crystal  symmetry  case  functional  average nearest-neighbor distance [Å]  slab thickness between the outermost nuclei [Å]  minimum interatomic distance [Å]
tetragonal Cu₈Sb  I4/mmm  (100) face, 7.8 Å film  r2SCAN meta-GGA  2.428  6.262  2.350
orthorhombic MgZn₂S₂Se  Imm2  (100) face, 3.9 Å film  HSE06 hybrid DFT  2.294  2.570  2.251